At the RPBE on r2SCAN geometries level, the recoil ejection of SiF from the surface of Si(110), with one H on each top Si atom, then modified (H replaced by F: 4.8 per nm²) (kick along the outward normal to the group SiF as a whole, which has 3 Si-Si bonds to the surface and whose Si lies 1.29 Å below the highest atom, 1.25 nm² cell at 0 K) (remark: the same calculation in r2SCAN missed its lab check on differences between elements' cohesive energies) shows a frozen-atom removal energy (to take neutral SiF far away with every atom frozen) of 5.76 eV.
At the PBEsol on r2SCAN geometries level, the recoil ejection of SiCl from the surface of Si0.5Ge0.5(100)-(2×1) with one H on each dimer atom, then H replaced by Cl at 3.3 per nm² (kick along the outward normal to the group SiCl as a whole, which has 2 Si-Si and 1 Si-Ge bonds to the surface and whose Si lies 2.00 Å below the highest atom, 1.22 nm² cell at 0 K) (remark: not checked against measurements) shows a frozen-atom removal energy (to take neutral SiCl far away with every atom frozen) of 6.23 eV.
According to r2SCAN+rVV10 on r2SCAN geometries, the recoil ejection of F from the surface of F-modified Mo(110) (7.2 F nm⁻² added to the bare surface) (kick along the outward normal to the F atom, which has 3 F-Mo bonds to the surface and is outermost, 0.84 nm² cell at 0 K) (remark: the same calculation in r2SCAN missed its lab check on differences between elements' cohesive energies) has a frozen-atom removal energy (to take neutral F far away with every atom frozen) of 5.48 eV.
According to PBEsol on r2SCAN geometries, the recoil ejection of NH from the surface of β-Si3N4(0001) with 6.0 F and 6.0 NH per nm² (kick 25° from the outward normal at a random open azimuth to the group NH as a whole, which has 2 N-Si bonds to the surface and whose N lies 1.32 Å below the highest atom, 1.50 nm² cell at 0 K) (remark: not checked against measurements) has a frozen-atom removal energy (to take neutral NH far away with every atom frozen) of 7.86 eV.
At the DFT (r2SCAN) level, the recoil ejection of Cl from the surface of rearranged form of bare β-Ga2O3(010), then modified (O replaced by 2 Cl: 2.9 per nm²) (kick along the outward normal to the Cl atom, which has 1 Cl-Ga bond to the surface and is outermost, 1.37 nm² cell at 0 K) (remark: not checked against measurements) shows a frozen-atom removal energy (to take neutral Cl far away with every atom frozen) of 4.06 eV.
At the RPBE on r2SCAN geometries level, the recoil ejection of HCl from the surface of hydroxylated monoclinic HfO2(001), with 7.6 bridging OH per nm², then modified (added HCl: 7.6 per nm²) (kick along the outward normal to the group HCl as a whole, which has no covalent bonds to the surface and whose Cl is outermost, 1.06 nm² cell at 0 K) (remark: not checked against measurements) shows a frozen-atom removal energy (to take neutral HCl far away with every atom frozen) of 0.10 eV.
At the r2SCAN+rVV10 on r2SCAN geometries level, the recoil ejection of S from the surface of S-modified Cu(111) (18.2 S nm⁻² added to the bare surface) (kick along the outward normal to the S atom, which has 3 S-Cu bonds to the surface and is outermost, 0.66 nm² cell at 0 K) (remark: the same calculation in r2SCAN missed its lab check on differences between elements' cohesive energies) shows a frozen-atom removal energy (to take neutral S far away with every atom frozen) of 4.86 eV.
At the DFT (r2SCAN) level, the recoil ejection of GaCl from the surface of rearranged amorphous InGaZnO4 with OH, then modified by adding 1.7 HCl per nm² (kick along the outward normal to the group GaCl as a whole, which has 3 Ga-O bonds to the surface and whose Ga lies 1.71 Å below the highest atom, 1.16 nm² cell at 0 K) (remark: not checked against measurements; a learned potential made the glass) shows a frozen-atom removal energy (to take neutral GaCl far away with every atom frozen) of 8.54 eV.
According to RPBE on r2SCAN geometries, the recoil ejection of O from the surface of fluorinated α-Al2O3(0001), with 15.3 bridging F per nm², then modified (O replaced by 2 F: 0.7 per nm²) (kick along the outward normal to the O atom, which has 3 O-Al bonds to the surface and lies 4.54 Å below the highest atom, 1.37 nm² cell at 0 K) (remark: not checked against measurements) has a frozen-atom removal energy (to take neutral O far away with every atom frozen) of 9.23 eV.
At the RPBE on r2SCAN geometries level, the recoil ejection of AlH from the surface of H-modified Al(111) (1.2 H nm⁻² added to the bare surface) (kick along the outward normal to the group AlH as a whole, which has 9 Al-Al and 2 H-Al bonds to the surface and whose Al lies 0.86 Å below the highest atom, 0.83 nm² cell at 0 K) (remark: the same calculation in r2SCAN missed its lab check on differences between elements' cohesive energies) shows a frozen-atom removal energy (to take neutral AlH far away with every atom frozen) of 2.83 eV.
According to DFT (r2SCAN), the recoil ejection of MoO2 from the surface of single layer of MoS2, modified by S→O substitution at 2.9 per nm² (kick along the outward normal to the group MoO2 as a whole with ligands that it shared with its neighbours, which has 4 Mo-S and 4 O-Mo bonds to the surface and whose Mo lies 1.66 Å below the highest atom, 1.40 nm² cell at 0 K) (remark: not checked against measurements) has a frozen-atom removal energy (to take neutral MoO2 far away with every atom frozen) of 17.06 eV.
According to r2SCAN+rVV10 on r2SCAN geometries, the recoil ejection of SiF2(OH) from the surface of rearranged amorphous SiO2 with OH, then modified by adding 4.1 HF per nm² (kick along the outward normal to the group SiF2(OH) as a whole, which has 1 Si-O bond to the surface and whose Si lies 2.76 Å below the highest atom, 1.45 nm² cell at 0 K) (remark: not checked against measurements; a learned potential made the glass) has a frozen-atom removal energy (to take neutral SiF2(OH) far away with every atom frozen) of 7.50 eV.
According to DFT (r2SCAN), the recoil ejection of H from the surface of H-passivated 2×1 Ge(100) surface with each dimer atom capped by a single H (kick along the outward normal to the H atom, which has 1 H-Ge bond to the surface and is outermost, 1.28 nm² cell at 0 K) (remark: this method missed its lab check on differences between elements' cohesive energies) has a frozen-atom removal energy (to take neutral H far away with every atom frozen) of 3.16 eV.